First-principles data

PbCdSnTe3 (space group No. 44), (100) facet, 8.8 Å thick layer / HSEsol+SOC / theoretical minimum direct band gap 1.114 eV
In5Ga3NAs7 (space group No. 146) / r²SCAN / energy of mixing ΔE_mix (reference states: Ga8NAs7 and In8NAs7, both in space group R3) 53.35 meV/atom
SrPdSn (space group P-62m) / r²SCAN / density of states within about 0.4 eV of the Fermi energy 0.438 states/eV per atom
Hf2Nb2TiC5 (space group R3m), neutral Nb vacancy (site 1 of 2), 40-atom cell, from the pure elements / GGA-PBEsol / defect formation enthalpy ΔH_f 7.48 eV
ordered PtS0.5Te1.5 (space group No. 12) / r2SCAN-L (remark: doubtful: it includes the strain energy of another functional's geometry) / enthalpy of formation -0.35 eV/atom
IrCoGeO6 (space group No. 162) / MACE-MPA-0 (machine-learned potential) / average volume per atom 10.0 A^3/atom
La2RuSi (space group R3m) / GGA-PBEsol / density of states within about 0.2 eV of the Fermi energy 1.022 states/eV per atom / Fermi velocity averaged over the Fermi surface 2.143 10⁵ m/s / stiffness matrix element C11 67.45 GPa / stiffness matrix element C12 73.70 GPa / stiffness matrix element C13 11.25 GPa / stiffness matrix element C33 28.68 GPa
BaCaMn2O5 (space group No. 123), v_Mn⁰ defect, periodic cell with 36 atoms / r²SCAN (remark: not the ground state) / density of states within about 0.4 eV of the Fermi energy 0.129 states/eV per atom / spin polarization P close to the Fermi level 99.92 % / total spin magnetic moment of the cell 25 Bohr magnetons / maximum local spin moment 3.513 Bohr magnetons
Ca2Cu3Ge (space group No. 194), (10-10) facet, 13.8 Å thick layer / r²SCAN / surface energy per unit area 0.85 J m⁻²
weberite-type Ag2CoAlF7, O_F defect (next to 2 Co), 1 in every 28 substituted / GGA-PBEsol (remark: doubtful: two programs disagree under PBEsol) / substitution energy E_sub 1.21 eV
In2GaAl3Sb6 (space group No. 1), Pb_Al defect (site 1 of 2), 1 in every 9 substituted / BEEF-vdW (remark: doubtful: it includes the strain energy of another functional's geometry) / substitution energy E_sub 0.94 eV
ordered Sn0.5Ge2Si0.5N4 (space group No. 82), In_Ge defect, 1 in every 8 substituted / rVV10 (remark: doubtful: it includes the strain energy of another functional's geometry) / substitution energy E_sub 1.47 eV